Compound & Symmetry & Case & Functional & Remark & Result \\
\hline
ZrSPo & Pnma, no. 62 & +2% uniaxial strain parallel to [100] & LDA & - & mean atomic volume 26 A^3/atom \\
orthorhombic CsPbBr3 & Pnma & -0.5% biaxial strain in the (010) plane & PBEsol & - & average electron effective mass 0.65 m₀ \\
C$_{8}$H$_{6}$N$_{2}$O$_{2}$S$_{4}$ & P$\bar{1}$, no. 2 & - & vdW-DF3-opt2 & - & calculated electronic band gap 1.1 eV \\
BaIrPb & P4/nmm, no. 129 & at a pressure of 4 GPa & r2SCAN & - & lattice parameter along the a axis 4.584 Å; unit-cell edge length c 7.762 Å; mass per unit volume 10.93 g/cm³; average nearest-neighbor distance ⟨d$_{NN}$⟩ 2.953 Å; shortest Pb–X distance (X in the first shell) 2.749 Å; longest Pb bond length in the first coordination shell 2.749 Å \\
La$_{2}$Ir$_{3}$RhGe$_{4}$ & P$\bar{4}$m2, no. 115 & at a pressure of 10 GPa & r2SCAN & - & dilatation ΔV/V -5.427 % \\
Fe$_{2}$Co$_{7}$Pt$_{3}$ & Cm, no. 8 & under biaxial strain of -3% in the (001) plane, other dimensions fixed & EAM (force field) & - & strain energy 30.70 meV per atom; mean in-plane stress σ$_{∥}$ (positive = tensile) -14.93 GPa \\
VTi$_{2}$Si$_{3}$C$_{6}$ & P3m1, no. 156 & ε = +2% along [11$\bar{2}$0], all other strain components zero & optB88-vdW & - & calculated electronic band gap 0.0 eV \\
LuCo5 & P6/mmm & - & PET-OMat-S (machine-learned potential) & - & Hill shear modulus 55.22 GPa; Young's modulus (Voigt–Reuss–Hill average) 145.0 GPa; elastic tensor component C$_{11}$ 196.3 GPa; elastic tensor component C$_{12}$ 92.37 GPa; elastic tensor component C$_{13}$ 85.68 GPa; elastic tensor component C$_{33}$ 245.1 GPa \\
CuInSi$_{2}$O$_{6}$ & R3, no. 146 & ε$_{biax}$ = -0.5% in the (0001) plane & HSE06 & doubtful & directionally averaged hole effective mass (harmonic mean) 4.018 m₀ \\
LaYScAlO$_{6}$ & R3, no. 146 & -1.5% uniaxial strain parallel to [11$\bar{2}$0] & r2SCAN+rVV10 & doubtful & directionally averaged hole effective mass (harmonic mean) 1.832 m₀ \\
MnCo$_{3}$Al$_{2}$ & P$\bar{3}$m1, no. 164 & ε = +3% along [0001], all other strain components zero & PET-OMat-S (machine-learned potential) & - & strain energy 10.68 meV per atom; σ$_{uniaxial}$ (tensile > 0) 9.384 GPa \\
Y$_{4}$Hf$_{3}$Zr$_{3}$O$_{18}$ & Cm, no. 8 & - & PBEsol & - & average electron effective mass 0.92 m₀ \\
Ni$_{9}$Al$_{2}$Si & P4/mmm, no. 123 & - & TM & - & mean atomic volume 11 A^3/atom \\
gamma-TiCu & P4/nmm, no. 129 & - & SOGGA & - & calculated electronic band gap 0.0 eV \\
C7H6N4O & P-1 & - & r2SCAN+D3(BJ) & doubtful & average electron effective mass 5.34 m₀ \\
PrNi$_{5}$ & P6/mmm, no. 191 & ε$_{biax}$ = +1.6% in the (0001) plane & CHGNet 0.3.0 (machine-learned potential) & - & strain energy 4.036 meV per atom; mean in-plane stress σ$_{∥}$ (positive = tensile) 2.892 GPa \\
C$_{6}$H$_{9}$BrN$_{2}$Se$_{2}$ & C2/c, no. 15 & at the lattice parameters of C$_{6}$H$_{9}$BrN$_{2}$S$_{2}$ & DD-RSH-CAM & - & calculated E$_{g}$ (direct) 4.863 eV \\
RbLaS2 & R-3m & - & PET-OMAD-S (machine-learned potential) & - & elastic tensor component C$_{44}$ 20.52 GPa; Poisson's ratio from the Hill-averaged bulk and shear moduli 0.267; polycrystalline longitudinal sound velocity 3.752 km s⁻¹; transverse acoustic velocity v$_{T}$ in polycrystalline form 2.114 km s⁻¹; elastic Debye temperature θ$_{D}$ 226.1 K \\
Sn$_{4}$Zn$_{4}$Te$_{3}$Se$_{5}$ & Cmm2, no. 35 & Cmm2 chemical order, 25% hetero-pairs & rev-vdW-DF2 & - & density of states within about 0.4 eV of the Fermi energy 0.134 states/eV per atom \\
FeMoO4Cl & P4/nmm & - & sX-LDA & - & calculated E$_{g}$ (direct) 3.954 eV; max. atomic spin moment m$_{s}$ 4.517 μ_B \\
PbSb2O6 & P-31m & -3% biaxial strain in the (0001) plane & PBEsol & - & directionally averaged hole effective mass (harmonic mean) 0.624 m₀; strain energy 23.52 meV per atom; mean in-plane stress σ$_{∥}$ (positive = tensile) -8.495 GPa \\
C$_{10}$H$_{15}$N$_{3}$O$_{8}$ & P1, no. 1 & - & HSE06+D3 & - & lattice parameter along the a axis 5.264 Å; unit-cell parameter b 7.640 Å; unit-cell edge length c 8.365 Å; mass per unit volume 1.655 g/cm³; average nearest-neighbor distance ⟨d$_{NN}$⟩ 1.103 Å \\
WMo$_{2}$NbO$_{8}$ & P2/m, no. 10 & - & LDA & - & density of states within about 0.4 eV of the Fermi energy 0.432 states/eV per atom \\
Mn$_{7}$Sn & I4/mmm, no. 139 & - & PBEsol & not the ground state; doubtful & transverse acoustic velocity v$_{T}$ in polycrystalline form 3.248 km s⁻¹; elastic Debye temperature θ$_{D}$ 470.8 K \\